{"formula": "K2Hf2S5", "sg": "C2/c, No. 15", "xc": "r2SCAN+rVV10", "hole effective mass at 15° from the a axis [m_0]": 1.7, "m_h* along b [m_0]": 2.8, "hole effective mass at 15° from the normal to the ab plane [m_0]": 5.0}
{"formula": "Ca6Sb2ON", "sg": "Fm-3m, No. 225", "case": "121Sb Mössbauer spectrum", "xc": "r2SCAN", "Sb Mössbauer isomer shift with respect to InSb [mm/s]": 1.93, "eQV_zz(Sb) [mm/s]": 0.00}